Simulation summary

Compound, Symmetry, Case, Theory, Remark, Formation enthalpy [eV per atom]
MgHg5S3Se3, "P3m1, no. 156", -, TPSS, doubtful: it includes the strain energy of another functional's geometry, -0.3
TiMo3N2, Imm2, -, LAK, doubtful: it includes the strain energy of another functional's geometry, -0.6
Co6ZrPtGe5, P-6m2, -, r2SCAN, doubtful: it includes the strain energy of another functional's geometry, -0.1
TaAs, "P63mc, no. 186", -, r2SCAN, -, 0.2
Ru2Pd5Ge2Si2, "P3m1, no. 156", -, LDA, doubtful: it includes the strain energy of another functional's geometry, -0.3
InGaSb2, P3m1, -, LAK, -, -0.3
ZrPCl, "P-4m2, no. 115", -, MACE-MPA-0 (machine-learned potential), -, -0.9
ordered Si2.5Ge0.5C2, "Imm2, no. 44", -, PBEsol, -, 0.0
Hf2GeNbO8, "Pmm2, no. 25", -, PBEsol, -, -2.8
MnCo3, "P-6m2, no. 187", -, r2SCAN, doubtful: it includes the strain energy of another functional's geometry, 0.1
Zn4GeSi3Sb8, "P-4, no. 81", -, PBE, -, 0.0
Sn2Mo2Se7Te, "Pm, no. 6", -, PET-OMAD-S (machine-learned potential), doubtful: it includes the strain energy of another functional's geometry, -0.4
Ge4SOSeTe, "Pm, no. 6", -, rVV10, -, -0.4
V2Ni12P7, "P-6, no. 174", -, PBE, -, -0.6
InGaAlP3, Cm, -, PET-OMat-S+D3(BJ) (machine-learned potential), -, -0.4
InBNP, Amm2, -, r2SCAN, doubtful: it includes the strain energy of another functional's geometry, 0.6
In2AsSb, P-4m2, -, SCAN, -, -0.2
ordered Sc0.8In0.2N, "C2/m, no. 12", -, PBE, -, -1.4
Sr2ZrMnO6, "P4/mmm, no. 123", -, PBE, not the ground state, -2.7
BaSrZr2O6, "Imm2, no. 44", -, PBE, -, -3.3
ordered Mg0.5Zn0.5I2, "P2/m, no. 10", -, PBEsol+D3, -, -1.2
WSnSe4, P3m1, -, PET-MAD-S 1.6 (machine-learned potential), doubtful: it includes the strain energy of another functional's geometry, -0.3
InGa2AlSb4, "P1, no. 1", P1 order with 67% unlike pairs, r2SCAN, -, -0.2
RuCoNi2, "F-43m, no. 216", -, AM05, -, 0.3